[PBEsol] NbNaO2 in P63/mmc: computed smallest direct band-gap energy Eg,dir = 1.66 eV
[r2SCAN+rVV10] VInBr3 in Cmcm: computed smallest direct band-gap energy Eg,dir = 1.97 eV
[HSE06] Pd2Li9O4F5 in Immm: computed smallest direct band-gap energy Eg,dir = 4.08 eV
[HSE06] AgTiO2F in I4/mcm: computed smallest direct band-gap energy Eg,dir = 2.77 eV
[HSE06] AuLiBr4 in P-42c: computed smallest direct band-gap energy Eg,dir = 2.23 eV, density = 4.46 g/cm^3, energy relative to competing phases = 37 meV atom⁻¹
[r2SCAN+rVV10] Cu2IBr in P-4m2: computed smallest direct band-gap energy Eg,dir = 1.19 eV
[HSE06] BaThS6 in Pm-3: computed smallest direct band-gap energy Eg,dir = 1.85 eV, density = 5.27 g/cm^3
[HSE06] HeK4ZnAs2 in R-3m: computed smallest direct band-gap energy Eg,dir = 1.79 eV
[r2SCAN+rVV10] TcLi2Cl6 in R-3: computed smallest direct band-gap energy Eg,dir = 2.08 eV
[PBE0] NaSmC2O6 in Pmc21 (remark: 4f levels left out): computed smallest direct band-gap energy Eg,dir = 7.53 eV
[HSE06] sodium tetrathiotantalate in P-421c: computed smallest direct band-gap energy Eg,dir = 3.15 eV
[HSE06] LaLiS2 in R-3m: computed smallest direct band-gap energy Eg,dir = 3.60 eV
[HSE06] Mg2SrP2 in I4/mmm: computed smallest direct band-gap energy Eg,dir = 1.97 eV
[HSEsol] NbLiI2Br4 in C2/m: computed smallest direct band-gap energy Eg,dir = 1.87 eV, density = 4.20 g/cm^3, energy relative to competing phases = 34 meV atom⁻¹
[HSE06] PtGeI6 in R-3: computed smallest direct band-gap energy Eg,dir = 1.00 eV
[HSE06] CsRaCl3 in Pnma: computed smallest direct band-gap energy Eg,dir = 6.13 eV
[r2SCAN] NaPbNbTcO6 in Cm: computed smallest direct band-gap energy Eg,dir = 0.96 eV
[r2SCAN] GdLaF6 in P-6m2: computed smallest direct band-gap energy Eg,dir = 5.65 eV
[HSE06] BaSi6ON8 in Imm2: computed smallest direct band-gap energy Eg,dir = 5.72 eV
[r2SCAN+rVV10] IrTeBr in P-3m1: computed smallest direct band-gap energy Eg,dir = 1.55 eV
[r2SCAN] WPdSr2O6 in Fm-3m: computed smallest direct band-gap energy Eg,dir = 1.79 eV
[r2SCAN] CuCsF6 in Pnnm: computed smallest direct band-gap energy Eg,dir = 1.24 eV
[r2SCAN] NaInS2 in R-3m: computed smallest direct band-gap energy Eg,dir = 2.52 eV
[HSE06] Mg2CaTeO6 in R3: computed smallest direct band-gap energy Eg,dir = 5.23 eV